antifluorite Na2S (space group Fm-3m)
functional: PET-OMAD-S (machine-learned potential)
v$_{L}$ (polycrystal): 5.129 km/s
transverse sound velocity v$_{t}$ of the polycrystalline aggregate: 2.912 km/s
Debye temperature (elastic): 339.1 K

PdIn (space group P6/mmm)
functional: DFT-HSE06
DOS near E$_{F}$ (about ±0.2 eV): 0.377 states/eV per atom
total energy with respect to the P213 structure: 54.38 meV/atom